Calculated properties

We ran r²SCAN on C<sub>2</sub>GePb (P-4m2, no. 115) (uniaxial [110] strain of +1%) and found that its cell volume per atom is 15.0 Å3/atom.
When Al<sub>2</sub>B<sub>5</sub>InN<sub>8</sub> (I-4m2, no. 119) is calculated with GGA-PBE, the direction-averaged hole mass m<sub>h</sub> (harmonic mean) is 0.895 m0.